Calculated properties

baddeleyite-type hafnia, nearest-neighbor S$_{\mathrm{O}}$–H$_{\mathrm{i}}$ pair, minimum-energy configuration at every charge state | DFT-HSE06 (remark: not checked against measurements) | lowest principal value of the elastic dipole (positive if it expands the crystal) (charge +3, Fermi level at the valence band top): 7.9 eV | middle principal value of the elastic dipole (positive if it expands the crystal) (charge +3, Fermi level at the valence band top): 14.8 eV | highest principal value of the elastic dipole (positive if it expands the crystal) (charge +3, Fermi level at the valence band top): 23.0 eV
gaseous CoCp(SMe2)⁺, quartet, cation of: (cyclopentadienyl)(dimethyl sulfide)cobalt | ωB97X-D3(BJ) | zero-point energy: 4.438 eV
aluminum nitride (AlN), nearest-neighbor Y$_{\mathrm{Al}}$–Vac$_{\mathrm{Al}}$ pair, in the q = -3 charge state | DFT-r2SCAN | Bader charge of N (one atom 3.0 Å from the defect's centre): -2.33 e | Bader charge of Al (one atom 3.3 Å from the defect's centre): 2.39 e | Bader charge of Al (one atom 3.4 Å from the defect's centre): 2.39 e | Bader charge of N (one atom 3.6 Å from the defect's centre): -2.33 e | Bader charge of Al (one atom 3.9 Å from the defect's centre): 2.40 e | Bader charge of Al (mean over 2 atoms 4.1 Å from the defect's centre): 2.39 e
the gas-phase abstraction TaCl5 + GeH3 → TaCl4 + GeH3Cl | PBE0-D3(BJ)//ωB97X-D3(BJ) (remark: the same calculation in ωB97M-V missed its lab check on transition metals' reaction enthalpies; strong spin-orbit coupling is left out) | reaction enthalpy at 298 K: -54.5 kJ/mol
a-In–Ga–Zn–O with cation ratio In:Ga:Zn = 2:1:2, In atom (bonded to 6 O at 2.06 to 2.56 Å), quenched, defect-free, sample ID 7 | LAK on r²SCAN geometries (remark: such values missed their lab check, which had only other elements; a learned potential made the glass) | quadrupole coupling C_Q of ¹¹⁵In: 230 MHz
amorphous Ga-Zn oxide (Ga:Zn = 5:1), Ga atom (bonded to 4 O; 2.93 Å from the defect) at an O vacancy holding one H (charge +1; as H on metal; the missing O was bonded to 3 Ga; nearest metals Ga at 1.6 Å, Ga at 2.0 Å, Ga at 3.0 Å, Ga at 3.1 Å and Zn at 3.3 Å) | DFT-r2SCAN (remark: not checked against measurements; a learned potential made the glass; includes a lasting rearrangement of the glass; without the cell's charged background, about 0.2 eV higher per unit of positive charge; with the core hole its sign may differ) | initial-state Ga 1s binding-energy shift (relative to its element's mean in the defect-free film): 0.05 eV | initial-state Ga 1s binding-energy shift (relative to the same atom without the defect): 0.07 eV
wurtzite-phase Al$_{0.67}$Sc$_{0.33}$N (0001) layer between two grounded Ti-terminated TiN (111) contacts, 8 cation monolayers, minority cation in zigzag chains, rock-salt TiN adapted to the film's in-plane lattice, sharp single-domain model, top contact with its interfacial metal plane replaced by Mo, polarization pointing from the bottom interface toward the top | RPBE on r²SCAN+rVV10 geometries (remark: not checked against measurements; the electrode is strained by up to 5.6%) | out-of-plane electric field in the film (negative if it opposes the polarization): 5.3 MV/cm
β-gallium(III) oxide [C2/m], nearest-neighbor Zr$_{\mathrm{Ga}}$–H$_{\mathrm{i}}$ pair, minimum-energy configuration at every charge state | DFT-r2SCAN (remark: not checked against measurements) | lowest principal value of the elastic dipole (positive if it expands the crystal) (charge 0): 10.7 eV | middle principal value of the elastic dipole (positive if it expands the crystal) (charge 0): 15.0 eV | highest principal value of the elastic dipole (positive if it expands the crystal) (charge 0): 15.8 eV